{"formula": "ferroelectric LiNbO₃(112̄0) surface", "case": "5.2-Å-thick slab", "xc": "HSE06@PBE", "computed band gap [eV]": 5.25, "observed": "bulk LiNbO3 (R3c): band gap 4.19 eV (ultraviolet reflectivity)"}